{"compound": "α-cristobalite SiO2(101) with a single-silanol surface concentration of 4.9 × 10¹⁴ cm⁻²", "system": "reaction O-TiBr3* + H2O → O-TiBr2(OH)* + HBr (co-reactant's ligand exchange; following O-H* + TiBr4 → O-TiBr3* + HBr; the grafted Ti is bonded to one O of the surface), 1.63 nm² surface cell", "method": "transition-state theory on HSE06-D3(BJ)//r2SCAN+rVV10 with a ωB97M-V cluster correction", "remark": "r2SCAN+rVV10 missed its lab check on barriers", "log10 of the rate constant of crossing the barrier in s⁻¹ (from the adsorbed state, 400 °C)": 5.1}